rev-vdW-DF2 gives tetragonal ZrNiGe (0 0 1) (P4/nmm, no. 129) (12.8 Å slab) an average DOS within approximately ±0.2 eV of the Fermi level of 0.472 states/eV per atom.
r2SCAN+D3(BJ)-ATM gives orthorhombic UMoC2 (0 1 0) (Pnma, no. 62) (7.9 Å slab) an average DOS within approximately ±0.2 eV of the Fermi level of 1.243 states/eV per atom.
r2SCAN+D3(BJ)-ATM gives monoclinic Ti3C2O (0 1 0) (C2/m, no. 12) (9.1 Å slab) an average DOS within approximately ±0.2 eV of the Fermi level of 0.458 states/eV per atom.
WC gives cubic AuCu (1 1 0) (Pm-3m, no. 221) (10.8 Å slab) an average DOS within approximately ±0.2 eV of the Fermi level of 0.343 states/eV per atom.
PBEsol gives trigonal IrCo4Ag3 (11-20) (P3m1, no. 156) (4.0 Å slab) an average DOS within approximately ±0.2 eV of the Fermi level of 0.893 states/eV per atom and a maximum local spin moment of 1.945 μ_B.
HSE06 gives monoclinic Mn2Ni4Zn3 (0 0 1) (C2/m, no. 12) (22.1 Å slab) an average DOS within approximately ±0.2 eV of the Fermi level of 0.317 states/eV per atom, a spin polarisation in the vicinity of the Fermi level of -28.77 % and a maximum local spin moment of 4.018 μ_B.
r2SCAN predicts that tetragonal V3Mo2Rh (P4/mmm, no. 123) has an average DOS within approximately ±0.2 eV of the Fermi level of 0.757 states/eV per atom.
HSE06 predicts that orthorhombic VNiSi (0 1 0) (Pnma, no. 62) (3.5 Å slab) has an average DOS within approximately ±0.2 eV of the Fermi level of 0.281 states/eV per atom, a spin polarisation in the vicinity of the Fermi level of 23.52 % and a maximum local spin moment of 1.845 μ_B.
HSEsol gives the (010) surface of Ru2CoNiGe4 (Cm) (9.3 Å film) an average DOS within approximately ±0.2 eV of the Fermi level of 0.293 states/eV per atom.
r2SCAN gives tetragonal CrCuAl (1 1 0) (P4/nmm, no. 129) (8.3 Å slab) an average DOS within approximately ±0.2 eV of the Fermi level of 0.540 states/eV per atom.
r2SCAN-L predicts that tetragonal Zr4IrGa (I422, no. 97) has an average DOS within approximately ±0.2 eV of the Fermi level of 0.897 states/eV per atom.
PBEsol gives hexagonal SrPd2Al (P63/mmc, no. 194) an average DOS within approximately ±0.2 eV of the Fermi level of 0.438 states/eV per atom.
HSE06 gives tetragonal Ta8Au (0 0 1) (I4/mmm, no. 139) (6.8 Å slab) an average DOS within approximately ±0.2 eV of the Fermi level of 0.672 states/eV per atom.
HSE06 predicts that the (010) surface of Co2Pt4CuAl (Cm) (6.8 Å film) has an average DOS within approximately ±0.2 eV of the Fermi level of 0.293 states/eV per atom, a spin polarisation in the vicinity of the Fermi level of -13.20 % and a maximum local spin moment of 2.536 μ_B.
PBEsol gives tetragonal Ti3Ni2 (P4/mmm, no. 123) an average DOS within approximately ±0.2 eV of the Fermi level of 1.236 states/eV per atom, a shear modulus (VRH average) of 37.92 GPa, an E_Hill of 105.3 GPa, an elastic stiffness c11 of 191.3 GPa, an elastic stiffness c12 of 139.6 GPa and an elastic stiffness c13 of 144.2 GPa.
HSE06 predicts that hexagonal Sc3Pt2Ga3 (P-62m, no. 189) has an average DOS within approximately ±0.2 eV of the Fermi level of 0.440 states/eV per atom.
optB88-vdW gives a (100) film of Sc3SiN (about 9 Å thick (on the ordered crystal's own axes)) an average DOS within approximately ±0.2 eV of the Fermi level of 0.942 states/eV per atom.
r2SCAN predicts that rhombohedral La2Rh (R-3m, no. 166) has an average DOS within approximately ±0.2 eV of the Fermi level of 1.044 states/eV per atom and an average vF of 3.598 10⁵ m/s.
r2SCAN gives tetragonal ScV4Ru5 (1 0 1) (P4/mmm, no. 123) (11.8 Å slab) an average DOS within approximately ±0.2 eV of the Fermi level of 0.857 states/eV per atom.
vdW-DF2 gives cubic MgIrRhAl (1 1 0) (F-43m, no. 216) (8.5 Å slab) (remark: doubtful) an average DOS within approximately ±0.2 eV of the Fermi level of 0.662 states/eV per atom.
AM05 gives orthorhombic PtNiCu3 (1 1 0) (Imm2, no. 44) (8.4 Å slab) an average DOS within approximately ±0.2 eV of the Fermi level of 0.782 states/eV per atom.
MS-PBEl predicts that trigonal La4Au2Ag3 (P-3m1, no. 164) has an average DOS within approximately ±0.2 eV of the Fermi level of 0.731 states/eV per atom.
HSE06 predicts that tetragonal Ti2Ni (1 0 0) (I4/mcm, no. 140) (11.9 Å slab) has an average DOS within approximately ±0.2 eV of the Fermi level of 0.990 states/eV per atom.
optB86b-vdW predicts that a (110) slab of MgSc2Ir (roughly 9 angstroms thick, using the ordered phase's crystallographic axes, outermost iridium atoms replaced by rhodium) has an average DOS within approximately ±0.2 eV of the Fermi level of 0.869 states/eV per atom.